Computed values

Q: What does MACE-MPA-0 (machine-learned potential) give for ZnSnMg$_{2}$O$_{4}$ (P2/m, no. 10) (remark: without LO-TO splitting)?
A: The top optical phonon is 498 cm-1.

Q: What does HSE06 give for Sn$_{2}$La$_{2}$ZnMg (Immm, no. 71) (remark: without LO-TO splitting)?
A: The top optical phonon is 239 cm-1.

Task: estimate the SevenNet-l3i5 (machine-learned potential) result for WPt4 (I4/m) (remark: without LO-TO splitting).
Answer: top optical phonon 170 cm-1

Q: What does PET-MAD-S 1.6 (machine-learned potential) give for Nb$_{2}$Si$_{2}$CGe$_{3}$ (Cmm2, no. 35) (remark: without LO-TO splitting)?
A: The top optical phonon is 739 cm-1.

Q: What does PET-OMat-S (machine-learned potential) give for LiSmSe2 (R-3m) (remark: without LO-TO splitting)?
A: The top optical phonon is 233 cm-1.

Q: What does PBEsol give for ZnPd$_{3}$Sr$_{2}$Ge$_{4}$ (P$\bar{4}$m2, no. 115) (remark: without LO-TO splitting)?
A: The top optical phonon is 208 cm-1.

Task: estimate the PET-MAD-S 1.6 (machine-learned potential) result for Bi$_{4}$Zr$_{5}$ (P6$_{3}$/mcm, no. 193) (remark: without LO-TO splitting).
Answer: top optical phonon 214 cm-1

Q: What does BEEF-vdW give for Sn$_{2}$SBr$_{2}$ (R$\bar{3}$m, no. 166) (remark: without LO-TO splitting)?
A: The top optical phonon is 200 cm-1.

Q: What does MACE-MPA-0 (machine-learned potential) give for ZrHf$_{3}$P$_{4}$O$_{2}$ (Amm2, no. 38) (remark: without LO-TO splitting)?
A: The top optical phonon is 673 cm-1.

Task: estimate the EAM (force field) result for AuAg$_{9}$ (P4/m, no. 83) (remark: without LO-TO splitting).
Answer: top optical phonon 172 cm-1

Q: What does HSE06 give for GaCoMoC (P$\bar{6}$m2, no. 187) (remark: without LO-TO splitting)?
A: The top optical phonon is 615 cm-1.

Task: estimate the r2SCAN result for Ru$_{6}$AgRh (P2/m, no. 10) (remark: without LO-TO splitting).
Answer: top optical phonon 258 cm-1